With r²SCAN, we obtain for Mn₂FeRu (F4̄3m) a largest spin moment within a sphere of 3.72 μB.